Calculated properties

We ran r2SCAN+rVV10 on CdTe(110) (F-43m) on a MgB7(011) (Imma) substrate and found that its interface separation energy is 1.20 J m⁻², its smallest cross-interface atomic separation is 2.32 Å and its interface dipole (ID) is -0.851 eV.
When HfN(100) (Fm-3m) on a BaS3(001) (P-42_1m) substrate is calculated with r2SCAN+rVV10 (remark: this method failed a lab check: work of separation), the interface separation energy is 2.87 J m⁻².
When AlGa3N4(010) (Cm) [wurtzite (11-20)] on an YOF(0001) (R-3m) substrate is calculated with r2SCAN+rVV10, the interface separation energy is 0.710 J m⁻², the smallest cross-interface atomic separation is 1.75 Å and the interface dipole (ID) is 1.14 eV.
We ran r2SCAN+rVV10 on Bi2S3(100) (Pnma) on a ZnSe(110) (F-43m) substrate and found that its interface separation energy is 0.366 J m⁻², its smallest cross-interface atomic separation is 2.49 Å and its interface dipole (ID) is -0.713 eV.
We ran r2SCAN+rVV10 with HSE06 band edges on KAs(001) (P2_12_12_1) on a SnO2(110) (P4_2/mnm) substrate and found that its valence band lineup (KAs measured from SnO2) is 3.45 eV and its conduction band lineup (KAs measured from SnO2) is 1.94 eV.
We ran r²SCAN on MnNi7As2 (space group I4/mmm) and found that its bulk elastic modulus is 169 GPa.
We ran a dielectric-dependent hybrid with spin–orbit coupling on β-In0.25Ga1.75O3/β-Al0.75In0.5Ga0.75O3 on β-Ga2O3(−201) and found that its conduction band lineup (β-Al0.75In0.5Ga0.75O3 measured from β-In0.25Ga1.75O3) is 0.247 eV, its calculated band gap of β-In0.25Ga1.75O3 is 4.87 eV and its calculated band gap of β-Al0.75In0.5Ga0.75O3 is 4.97 eV.
We ran r²SCAN on Na2Cd3Cl8 (space group R-3m) and found that its bulk elastic modulus is 25 GPa.
We ran revTPSS on tetragonal magnesium manganite and found that its net spin moment is 0.00 μB per atom. In experiments on MgMn2O4 (phase not stated), the saturation moment per atom is 0.029 μB (4.2 K, approximate).
We ran r2SCAN+rVV10 on Cu3Al(001) (Pmmn) on a SrHCl(001) (P4/nmm) substrate (remark: this method failed a lab check: work of separation) and found that its interface separation energy is 0.476 J m⁻².
When BiNbO4(010) (Pnna) on a MgB9N(0001) (R-3m) substrate is calculated with r2SCAN+rVV10 with HSE06 band edges, the valence band lineup (BiNbO4 measured from MgB9N) is -2.34 eV and the conduction band lineup (BiNbO4 measured from MgB9N) is -0.549 eV.
We ran r2SCAN+rVV10 with HSE06 band edges on WS2(0001) (P6_3/mmc) on a GaAs(111)A (F-43m) substrate, lattice match 3 and found that its valence band lineup (WS2 measured from GaAs) is -0.662 eV and its conduction band lineup (WS2 measured from GaAs) is -0.464 eV.
When Pa-3 MgSe2(110) on Fm-3m SrO(100) is calculated with r2SCAN+rVV10 with HSE06 band edges, the valence band lineup (MgSe2 measured from SrO) is 0.764 eV and the conduction band lineup (MgSe2 measured from SrO) is -1.34 eV.
When Ag3Sn(100) (Pmmn) on a Pr2O2Se(01-11) (P-3m1) substrate is calculated with r2SCAN+rVV10, the smallest cross-interface atomic separation is 2.19 Å and the interface dipole (ID) is 1.12 eV.
We ran r2SCAN+rVV10 with HSE06 band edges on SrZn2As2(0001) (P-3m1) on a BN(0001) (P6_3/mmc) substrate and found that its valence band lineup (SrZn2As2 measured from BN) is 2.42 eV and its conduction band lineup (SrZn2As2 measured from BN) is -2.01 eV.
When In0.125Ga0.875Sb/AlSb on InAs(001) is calculated with HSE06 with spin–orbit coupling, the conduction band lineup (AlSb measured from In0.125Ga0.875Sb) is 0.462 eV, the valence band lineup (In0.125Ga0.875Sb measured from AlSb) is 0.489 eV, the calculated band gap of In0.125Ga0.875Sb is 0.468 eV and the calculated band gap of AlSb is 1.42 eV.
When Mg3P2O8(011) (P2_1/c) on a ZrO2(100) (P4_2/nmc) substrate is calculated with r2SCAN+rVV10, the interface separation energy is 1.07 J m⁻², the smallest cross-interface atomic separation is 1.96 Å and the interface dipole (ID) is 1.77 eV.
When BP(111)A (F-43m) on a Ca2SnO4(010) (Pbam) substrate, lattice match 2 is calculated with r2SCAN+rVV10, the interface separation energy is 2.80 J m⁻², the smallest cross-interface atomic separation is 1.43 Å and the interface dipole (ID) is -0.369 eV.
When the (130) surface of YFe4Si2 (space group Pnnm) is calculated with r²SCAN, the surface energy γ is 1.89 J m⁻².
When R32 Ni3S2(21-31) on R-3m SrZrN2(10-14) is calculated with r2SCAN+rVV10 with HSE06 band edges (remark: this method failed a lab check: a barrier's change between two metals on one substrate), the electron Schottky barrier is 0.869 eV and the hole Schottky barrier is 0.278 eV.
We ran r2SCAN+rVV10 on TaC(100) (Fm-3m) on a WC(10-10) (P-6m2) substrate, lattice match 2 and found that its interface separation energy is 2.67 J m⁻², its smallest cross-interface atomic separation is 1.44 Å and its V_CPD is -1.90 eV.
We ran r2SCAN+rVV10 on PtTe2/In2Se3-tet bilayer and found that its interface binding energy is 13.3 meV/Å², its interlayer distance d is 3.61 Å and its interfacial dipole shift is -0.0126 eV.
We ran HSE06 with spin–orbit coupling on Ge/Al0.125Ga0.875As0.25P0.5Sb0.25 on Ge(110) and found that its valence band lineup (Ge measured from Al0.125Ga0.875As0.25P0.5Sb0.25) is 0.552 eV, its calculated band gap of Ge is 0.716 eV and its calculated band gap of Al0.125Ga0.875As0.25P0.5Sb0.25 is 1.58 eV.
When Bi2Al4O9(100) (Pbam) on a CuAlS2(101) (I-42d) substrate, lattice match 2 is calculated with r2SCAN+rVV10 with HSE06 band edges, the valence band lineup (Bi2Al4O9 measured from CuAlS2) is -1.49 eV and the conduction band lineup (Bi2Al4O9 measured from CuAlS2) is -0.765 eV.